Calculated properties

## gas-phase PF3 elimination from Ir(CO)(PF3)⁻ yielding Ir(CO)⁻
ωB97M-V//ωB97X-D3(BJ) results
remark: not checked against measurements; unsure, as CCSD(T) disagrees; includes a large, rough spin-orbit shift
dissociation energy at 0 K: 2.86 eV

## amorphous HfO2 with 6.7 OH per nm², reaction O-H* + Hf(MeCp)2Me(OMe) → O-Hf(MeCp)2(OMe)* + CH4 (Hf(MeCp)2Me(OMe) = methoxo(methyl)bis(methylcyclopentadienyl)hafnium) at a full inhibitor layer of butylphosphonic acid (bound by BuPO3H2 + OH* → PC4H10O3* + H2O; 3.3 per nm²), 1.19 nm² cell, gas at 10 Pa
transition-state theory on ωB97M-V//r2SCAN+rVV10 results
remark: not checked against measurements; a spectator ligand has slipped on or left its metal; an unconfirmed saddle; one patch of a glass that a learned potential made; with estimated vibrations
log10 of the rate constant of the reaction from the adsorbed state in s⁻¹ (250 °C): -15.1

## Hf2Si (dihafnium silicide) [No. 140], complex of one Si atom on an Hf site and one Hf vacancy
GGA-PBEsol results
remark: the same calculation in r2SCAN missed its lab check on diffusion in compounds
migration barrier (along c): 1.83 eV
activation energy of diffusion, formation plus migration (along c, stoichiometric crystal at 300 °C): 7.73 eV
migration barrier counted from the lowest metastable state on its path (along c): 1.60 eV

## N on O's site in amorphous In-Zn oxide (In:Zn = 5:1), at an O site originally bonded to Zn at 2.07 Å, In at 2.16 Å, In at 2.19 Å, In at 2.33 Å
HSE06 hybrid DFT results
remark: a learned potential made the glass; not checked against measurements, and a related check on crystals missed; one site in one model; includes a lasting rearrangement of the glass
transition level above valence band (+1/-1): 1.54 eV

## the reaction CH3CHCHC* → CH2CHCHC* + H* on Ir(111)
RPBE//rev-vdW-DF2 results
activation barrier from the adsorbed reactant: 0.84 eV

## gas-phase reaction Pd(iPr-amd)2 → Pd(iPr-amd) + iPr-amd, iPr-amd: N,N'-diisopropylacetamidinato
a collision-limit estimate on ωB97M-V//PBE0-D3(BJ) results
remark: not checked against measurements
log10 of an upper bound on the high-pressure rate constant in s⁻¹ (200 °C): -11.3
log10 of an upper bound on the high-pressure rate constant in s⁻¹ (300 °C): -5.4
log10 of an upper bound on the high-pressure rate constant in s⁻¹ (400 °C): -1.3

## an isolated pair of neutral O and Mo atoms, lowest electronic state found, relative to the separate atoms
scalar-relativistic ωB97M-V results
remark: not checked against measurements
interaction energy (0.45 Å apart): 922.8 eV
interaction energy (0.5 Å apart): 685.9 eV
interaction energy (0.6 Å apart): 386.0 eV
interaction energy (0.7 Å apart): 213.2 eV
interaction energy (0.8 Å apart): 116.9 eV
interaction energy (0.9 Å apart): 63.86 eV

## SiH2N(CH3)2* → N(CH3)2* + SiH2* on TiSi2(021) (C49, Si-term., a < c < b)
optB88-vdW//rev-vdW-DF2 results
remark: the same calculation in rev-vdW-DF2 missed its lab check; no saddle was found on the path
energy of the proposed path's top above the adsorbed reactant: 0.20 eV

## the reaction CH3NH* → CH3N* + H* on W(110)
optB88-vdW//rev-vdW-DF2 results
remark: not checked against measurements
reaction energy (each species adsorbed separately): -1.06 eV

## bismuth-doped tetragonal ZrO2 (space group P42/nmc) with Bi on 12.5% of its cation sites and compensating vacancies on 3.12% of its O sites, stress-free, one quasi-random Zr28Bi4O62 cell
HSE06 hybrid DFT results
remark: not checked against measurements; the tetragonal cell is distorted, and is tetragonal only on average
calculated band gap (counting any defect levels): 4.44 eV

## clean (110) surface of RuAl, I atom (in I3Ti; bonded to Ti, and to Al and 2 Ru of the surface) of reacted TiI4 (split into I3Ti (on Al and Ru) and I (on Al and Ru)), coverage 1.00 per nm²
r2SCAN+rVV10 results
remark: other products may be lower
bond length I-Ti: 3.18 Å
bond length I-Al (to the surface): 2.80 Å
bond length I-Ru (to the surface): 2.88 Å
height above the adsorbate-free surface's top heavy atom: 2.4 Å

## ZnO with the flat-layer hexagonal structure, held unbuckled, clamped to the wurtzite phase's (0001) plane at -2% biaxial strain
r2SCAN+rVV10 results
effective coordination number of Zn: 3.0
mean bond length of Zn: 1.827 Å
effective coordination number of O: 3.0
mean bond length of O: 1.827 Å

## α-cristobalite SiO2(101) with 4.9 single silanols per nm², reaction O-H* + InCl3 → O-InCl2* + HCl (first ligand exchange), 1.63 nm² cell
HSE06-D3(BJ)//r2SCAN+rVV10 results
lowest unoccupied level of the slab (after the step, with any gaseous product gone, relative to vacuum): -2.71 eV

## tetragonal lead titanium oxide [No. 99], Co_Pb defect
HSE06 hybrid DFT results
remark: less sure for a partly filled d or f shell; the host's gap is unsure; this method missed its lab check
transition level above valence band (+1/0): 0.92 eV
transition level below conduction band (+1/0): 2.22 eV
transition level above valence band (0/-1): 2.91 eV
transition level below conduction band (0/-1): 0.24 eV

## amorphous Al2O3 with 7.2 OH per nm², reaction [C2H5O]* + MoF6 → F* + [C2H5O]MoF5 at a full inhibitor layer of ethanol (bound by EtOH + OH* → C2H5O* + H2O; 5.4 per nm²), 1.11 nm² cell
rev-vdW-DF2//r2SCAN+rVV10 results
remark: not checked against measurements; one patch of a glass that a learned potential made; the slab has a lower form
reaction energy (from the separated reactants to the adsorbed products): -1.47 eV
reaction energy (from the separated reactants to the separated products): -0.83 eV

## tetragonal barium titanium oxide, Ni_i defect
DD-RSH-CAM results
remark: the perfect host is probably unstable at 0 K; a lower state may be missing; a further charge may be stable; a charge may not be stable; this method missed its lab check
highest stable charge: 4 e

## zincblende gallium(III) phosphide, (H_i + Si_Ga) complex, in its lowest form at each charge
r2SCAN meta-GGA results
remark: not checked against measurements
lowest principal value of the elastic dipole (positive if it expands the crystal) (charge 0): -2.6 eV
middle principal value of the elastic dipole (positive if it expands the crystal) (charge 0): 0.1 eV
highest principal value of the elastic dipole (positive if it expands the crystal) (charge 0): 0.1 eV

## gaseous GaH3(NCMe), name: (acetonitrile)trihydridogallium
PBE0-D3(BJ)//ωB97X-D3(BJ) results
remark: not checked against measurements
vertical ionization energy: 9.53 eV
adiabatic ionization energy: 8.49 eV
adiabatic electron affinity: 0.32 eV
anion vertical detachment energy: 1.87 eV

## hexagonal La2O3 [P-3m1], interstitial H next to interstitial O, charge +1, on the O site with 6 La at 2.73 Å
r2SCAN meta-GGA results
Bader charge of La (one atom 4.1 Å from the defect's centre): 2.09 e
Bader charge of O (mean over 2 atoms 4.3 Å from the defect's centre): -1.37 e
Bader charge of La (one atom 4.3 Å from the defect's centre): 2.09 e
Bader charge of O (one atom 4.4 Å from the defect's centre): -1.37 e
Bader charge of La (one atom 4.4 Å from the defect's centre): 2.10 e
Bader charge of O (one atom 5.1 Å from the defect's centre): -1.35 e

## Zn/Si co-substituted wurtzite AlN with cation-site fractions of 8.33% Zn and 8.33% Si, (0001) film at -2% biaxial strain, one quasi-random Al40Zn4Si4N48 cell
GGA-PBEsol results
remark: not checked against measurements
static permittivity perpendicular to c (at fixed strain): 8.35
static permittivity along c (at fixed strain): 9.84

## N2H4 adsorbed on Mo(110) with a precoverage of 2.9 (CH3)3CN nm⁻², 1.75 nm² cell
r2SCAN+rVV10//rev-vdW-DF2 results
remark: the same calculation in rev-vdW-DF2 missed its lab check on clean surfaces
adsorption energy (negative if bound): -1.14 eV

## dimer-reconstructed Si(100)-(2×1) surface with each dimer atom capped by one H, etch step (*Si)SiCl3 + HCl(g) → *SiH + SiCl4(g) (HCl breaking the last Si-Si back bond; once the site has reacted with 2 HCl), 1.18 nm² cell
transition-state theory on ωB97M-V//r2SCAN+rVV10 results
remark: r2SCAN+rVV10 missed its lab check on barriers; a lower path may exist; other bonds change too
log10 of the rate of crossing the barrier in s⁻¹ (from the gas at 1 Torr, per free site, 25 °C): -36.2
log10 of the rate of crossing the barrier in s⁻¹ (from the gas at 1 Torr, per free site, 250 °C): -19.4
log10 of the rate of crossing the barrier in s⁻¹ (from the gas at 1 Torr, per free site, 600 °C): -10.3
log10 of the rate constant of crossing the barrier in s⁻¹ (from the adsorbed state, 25 °C): -30.0
log10 of the rate constant of crossing the barrier in s⁻¹ (from the adsorbed state, 250 °C): -12.2

## fcc copper, In_Cu defect
GGA-PBEsol results
remark: this method missed its lab check
isotropic principal value of the elastic dipole (positive if it expands the crystal): 9.9 eV

## clean (100) surface of TiN, Mo atom (in F5Mo; bonded to 5 F, and to N of the surface) of the adsorbed product of the step MoF6 → MoF5* + F*, coverage 0.86 per nm²
RPBE ΔSCF on r2SCAN+rVV10 geometries results
remark: not checked against measurements; the program warned about the relaxation's electronic state; may be in another magnetic state; the product may have lower forms; less sure for a transition metal in a compound
core-level Mo 3d5/2 binding-energy shift (relative to Mo bonded to 6 F in gaseous MoF6, after adding the adsorbate-free surface's work function): -11.49 eV

## amorphous InGaZnO4 of low density (4.75 g/cm³), In atom (bonded to 5 O; to 6 O without the defect; 2.52 Å from the defect) at an O vacancy (charge 0; the missing O was bonded to 3 In and 1 Ga; nearest metals In at 2.0 Å, Ga at 2.0 Å, In at 2.2 Å, In at 2.5 Å and Zn at 3.5 Å)
HSE06 on r2SCAN geometries results
remark: such values missed their lab check, which had only other elements; a learned potential made the glass
quadrupole coupling C_Q of ¹¹⁵In: 129 MHz

## amorphous In-Ga-Zn oxide (In:Ga:Zn = 2:1:2), O atom (bonded to 3 In; 2.72 Å from the defect) at an O vacancy (charge +2; the missing O was bonded to 2 In and 1 Zn; nearest metals In at 2.3 Å, In at 2.4 Å, Zn at 2.8 Å, In at 2.8 Å and In at 3.1 Å)
LAK on r2SCAN geometries results
remark: such values missed their lab check; a learned potential made the glass
quadrupole coupling C_Q of ¹⁷O: 5.44 MHz

## amorphous Al2O3 between Mo(110) electrodes with 6.2 more O per nm², mean line of the regular Mo atoms inside the electrode in a stack
PBEsol on r2SCAN geometries results
remark: one small model of the interface; the stack has a lower, rebuilt form
standard deviation over atoms of the initial-state Mo 3d shift: 0.01 eV

## Mo(NH)F2* + H* → Mo(NH)F* + HF* on the Mo/N-terminated β-Mo2N(001) surface
harmonic transition-state theory on r2SCAN+rVV10//rev-vdW-DF2 results
remark: the same calculation in rev-vdW-DF2 missed its lab check on barriers
log10 of the forward rate constant in s⁻¹ (200 °C, per site at unit coverages): -3.7
log10 of the forward rate constant in s⁻¹ (300 °C, per site at unit coverages): -0.7
log10 of the forward rate constant in s⁻¹ (400 °C, per site at unit coverages): 1.4
log10 of the backward rate constant in s⁻¹ (300 °C, per site at unit coverages): 11.9

## Au_1 on clean GaAs(110), unreacted with the surface
HSE06+D3(BJ)//r2SCAN+rVV10 results
remark: the same calculation in r2SCAN+rVV10 missed its lab check
binding energy against the free atom (positive if bound): 2.26 eV

## gas-phase reaction IrCp(CO)2 → Ir(CO)2 + Cp
a collision-limit estimate on CCSD(T)//PBE0-D3(BJ) results
remark: not checked against measurements; spin-orbit coupling is treated only roughly
log10 of an upper bound on the high-pressure rate constant in s⁻¹ (200 °C): -24.8
log10 of an upper bound on the high-pressure rate constant in s⁻¹ (300 °C): -17.1
log10 of an upper bound on the high-pressure rate constant in s⁻¹ (400 °C): -11.8

## amorphous Si2N2O surface terminated with 1.7 NH2, 3.4 OH and 3.4 NH groups per nm², reaction O-H* + Si3H8 → O-SiH2(SiH3)* + SiH4, 1.18 nm² cell
optB88-vdW//r2SCAN+rVV10 results
remark: not checked against measurements; its edge-sharing tetrahedra may be unusually reactive; one patch of a glass that a learned potential made; the slab has a lower form
reaction energy (from the separated reactants to the adsorbed products): -1.35 eV
reaction energy (from the separated reactants to the separated products): -1.27 eV
desorption energy of the gaseous product: 0.08 eV

## AlH3Cl + Rh(CO)2 → RhH(CO)2 + AlH2Cl reaction with all species adsorbed on Al/Rh-terminated RhAl(110)
harmonic transition-state theory on rev-vdW-DF2 results
remark: this method missed its lab check on barriers; the saddle has no imaginary mode on a rigid slab
log10 of the forward rate constant in s⁻¹ (200 °C, per site at unit coverages): 1.6
log10 of the forward rate constant in s⁻¹ (300 °C, per site at unit coverages): 3.6
log10 of the forward rate constant in s⁻¹ (400 °C, per site at unit coverages): 5.0
log10 of the backward rate constant in s⁻¹ (300 °C, per site at unit coverages): 2.1